Formula	Space group	Functional	Remark	Electron band mass [m_0]
Rb2YScSe3S	Pm	DFT (r2SCAN)	doubtful	0.68
Cs2SiCl6	Fm-3m	DFT (PBEsol)	-	0.64
Pb7S2Se2Te3	C2/m	hybrid DFT (HSE06)	doubtful	0.15
MgP2	Pna21	DFT (PBEsol)	-	0.49
scheelite lutetium orthoniobate	-	DFT (LDA)	-	2.02
LuBaO6Br	P312	r²SCAN+D4	-	0.66
CdAg2SiS3Se	Cm	DFT (PBEsol)	-	0.15
Zn2Pb4Se3Te3	Cm	AM05	-	0.52
MgHg2STe2	Cm	DFT (r2SCAN)	-	0.07
B2Ga2Al3As7	R3m	DFT (r2SCAN)	-	0.11
ZrLiNO	Pmmn	r²SCAN+D3(BJ)	-	0.71
TlAgTe	Cmcm	DFT (r2SCAN)	-	0.12
Hg2Cd2Se3Te	P3m1	TASK	-	0.05
Rb2InScS4	P-3m1	SCAN+rVV10	-	0.91
Si3Ge2Sn	Imm2	DFT (PBEsol)	doubtful: the gap is so narrow that the bands may be inverted	0.25
PbSi7C8	P-4m2	DFT (r2SCAN)	-	0.33
B4P2AsSb	Pmm2	GLLB-SC	-	0.31
SnZn2Ag4GeS8	P1	DFT (r2SCAN)	-	0.18
ZnGePAs	Cc	DFT (LDA)	-	0.05
AlScF6	Fm-3m	hybrid DFT (HSE06)	doubtful	6.23
CoSr2BaSi2O8	P-3m1	PBEsol+U+SOC	-	2.01
PbNa2Cl4	Cmmm	DFT (LDA)	-	0.65
AlAuO2	Pna21	DFT (PBEsol)	-	1.52
Al2CuAgSe4	I-42m	HISS	-	0.18